DFT results

[B2GP-PLYP-D3(BJ)//ωB97X-D3(BJ)] process CdO(g) + e⁻ → Cd⁺(g) + O(g) + 2e⁻ (remark: not checked against measurements; the neutral has a lower form): thermochemical threshold at 0 K = 9.47 eV
[LAK + Boltzmann transport] F-covered fcc Cu(111), 7.9 F atoms nm⁻², random deposition followed by annealing, 2 structures sampled and averaged, surface repeat unit of 89 Å² (remark: the same calculation in r2SCAN missed its lab check): 1 − p, with p the Fuchs specularity parameter (0 for specular reflection) = 0.575, resistivity increase due to surface scattering times film thickness, per surface, for thick films = 6.75 μΩ cm nm